Simulation summary

a (110)-oriented Ni2Cu3Al5 surface [P4/mmm, No. 123] (8.3 Å film) was studied in DFT-PBE, where its WF equals 4.61 eV.
Within DFT (r2SCAN), the (110) surface of AlCu [P4/mmm] (4.0 Å film) is found to have a WF of 4.54 eV.
A (111) film of Nb3Sn (about 7 Å thick, with Zn for the outermost Sn) was studied in DFT-PBE, where its WF equals 4.67 eV.
a (001)-oriented Li4RhH4 surface [I4/m, No. 87] (8.1 Å film) was studied in DFT (r2SCAN), where its WF equals 2.99 eV.
a (001)-oriented HfPdSi surface [Pnma, No. 62] (3.8 Å film) was studied in DFT-PBE, where its WF equals 3.56 eV.
Within DFT-PBEsol, a (010)-oriented barium pernitride surface [C2/c, No. 15] (8.7 Å film) is found to have a WF of 1.86 eV.
Within DFT-PBEsol, a (001) film of AuGa (about 13 Å thick, with Al for the outermost Ga) is found to have a WF of 4.36 eV.
When NiSi2 (Fm-3m) is measured, the work function is 5.03 eV. Within DFT-PBEsol, a (110)-oriented fluorite-type nickel disilicide surface (7.6 Å film) is found to have a WF of 4.67 eV.
Within DFT-PBE, a (001)-oriented HfWO4 surface [P2_1, No. 4] (15.6 Å film) is found to have a WF of 2.73 eV.
Within DFT-PBE, a (001) thin film of calcium monosilicide (about 8 Å thick, with Ba for the outermost Ca) is found to have a WF of 2.11 eV.
The (010) surface of WIrO4 [Cmmm] (13.3 Å film) was studied in DFT-PBE, where its WF equals 4.48 eV.
a (001)-oriented θ-CuGa2 surface (17.3 Å film) was studied in DFT (LDA), where its WF equals 4.96 eV.
A 2D form of vanadium disulfide [P-3m1, No. 164] (2 layers) was studied in DFT (LDA), where its WF equals 5.80 eV.
Within DFT-PBEsol, a (110)-oriented YInN2 surface [P4/mmm, No. 123] (7.2 Å film) is found to have a WF of 3.84 eV.
a (110)-oriented RuCuAl surface [F-43m, No. 216] (9.9 Å film) was studied in DFT (LDA), where its WF equals 3.91 eV.
a (110)-oriented IrCo2Ni surface [Pmmm, No. 47] (8.4 Å film) was studied in DFT (r2SCAN) (remark: not the ground state), where its WF equals 5.08 eV.
a (100)-oriented IrCoGeSi surface [P2_1, No. 4] (9.4 Å film) was studied in optB88-vdW, where its WF equals 4.62 eV.
In experiments on Mn (I-43m), the work function is 4.1 eV (photoelectric). Within DFT (r2SCAN), a (0001)-oriented epsilon-manganese surface (12.0 Å film) (remark: doubtful) is found to have a WF of 5.02 eV.
The (001) surface of cubic NiP2 [Pa-3] (10.8 Å film) was studied in DFT-PBEsol, where its WF equals 4.84 eV.
a (11-20)-oriented LaRu3SiSb surface [P-6m2, No. 187] (11.5 Å film) was studied in optB88-vdW, where its WF equals 4.27 eV.
Within DFT (LDA), the (100) surface of IrO2 [P42/mnm] (4.5 Å film) is found to have a WF of 6.16 eV.
A (100) film of Au3In (about 7 Å thick, with Co for the outermost Au) was studied in DFT-PBE, where its WF equals 4.49 eV.
Within DFT (LDA), a (0001)-oriented CrSn2 surface [P6_422, No. 181] (7.4 Å film) is found to have a WF of 4.39 eV.
Within DFT (LDA), a (11-20)-oriented ordered In0.5Al0.5N surface [R-3m, No. 166] (9.2 Å film) is found to have a WF of 4.81 eV.